## Ag2Sc2PaS6 (space group #12)
r2SCAN shifted to the HSE06 gap results
refractive index at 27° from [001] at a wavelength of 589 nm: 2.08
refractive index for 589 nm light polarised at an angle of 19° to the a-axis: 2.38
index of refraction along b at a wavelength of 589 nm: 2.44

## Ba5Sb2O2 (space group #123)
r2SCAN+rVV10 shifted to the HSE06 gap results
no(589 nm): 2.89
refractive index along the c axis at 589 nm: 2.99

## Ag2PtCl6 (space group #148)
r2SCAN+rVV10 shifted to the HSE06 gap results
no(589 nm): 2.39
refractive index along the c axis at 589 nm: 2.27

## CaSc2MoO6 (space group #1)
r2SCAN+U shifted to the HSE06 gap results
refractive index for 589 nm light polarised at an angle of 63° to the a-axis: 2.13
refractive index at 25° from [001] at a wavelength of 589 nm: 2.26
principal refractive index at 589 nm (27° from b): 2.29

## BaPdO3 (space group #12)
r2SCAN shifted to the HSE06 gap results
refractive index n at 589 nm for polarisation normal to (100): 2.32
index of refraction along b at a wavelength of 589 nm: 2.33
refractive index along the c axis at 589 nm: 2.66

## Na3Ca2BiO6 (space group #70)
r2SCAN shifted to the HSE06 gap results
RI at 589 nm (along a): 1.92
index of refraction along b at a wavelength of 589 nm: 1.95
refractive index along the c axis at 589 nm: 1.96

## SrSnF6 (space group #148)
r2SCAN shifted to the HSE06 gap results
no(589 nm): 1.50
refractive index along the c axis at 589 nm: 1.53

## C12H16Br2CuN4O4 (space group P21/c)
r2SCAN+rVV10 shifted to the HSE06 gap results
refractive index at 14° from [001] at a wavelength of 589 nm: 1.53
index of refraction along b at a wavelength of 589 nm: 1.80
refractive index for 589 nm light polarised at an angle of 35° to the a-axis: 1.81

## BaLa2WO7 (space group #14)
r2SCAN shifted to the HSE06 gap results
index of refraction along b at a wavelength of 589 nm: 2.16
refractive index for 589 nm light polarised at an angle of 39° to the a-axis: 2.17
refractive index at 24° from [001] at a wavelength of 589 nm: 2.19

## chalcopyrite AgAlS2 (space group I-42d)
r2SCAN shifted to the HSE06 gap results
no(589 nm): 2.38
refractive index along the c axis at 589 nm: 2.31
expt.: refractive index 2.3 (chalcopyrite)

## Ba3Ir2NbO9 (space group #194)
r2SCAN shifted to the HSE06 gap results
no(589 nm): 2.40
refractive index along the c axis at 589 nm: 3.13

## Ba2Sr2Bi2Se (space group #139)
r2SCAN shifted to the HSE06 gap + SOC results
no(589 nm): 2.95
refractive index along the c axis at 589 nm: 3.29

## SrCaCr(PO4)2 (space group #2)
r2SCAN+U shifted to the HSE06 gap results
refractive index at 51° from [001] at a wavelength of 589 nm: 1.69
principal refractive index at 589 nm (48° from b): 1.69
refractive index for 589 nm light polarised at an angle of 42° to the a-axis: 1.71

## PrB2O4Cl (space group P-1)
r2SCAN shifted to the HSE06 gap results
refractive index at 12° from [001] at a wavelength of 589 nm: 1.78
principal refractive index at 589 nm (41° from b): 1.81
refractive index for 589 nm light polarised at an angle of 24° to the a-axis: 1.83

## K3Mn2SnCl9 (space group P-3m1)
r2SCAN+U+rVV10 shifted to the HSE06 gap results
no(589 nm): 1.86
refractive index along the c axis at 589 nm: 1.89

## K2TlBiCl6 (space group #146)
r2SCAN shifted to the HSE06 gap + SOC results
no(589 nm): 1.99
refractive index along the c axis at 589 nm: 1.98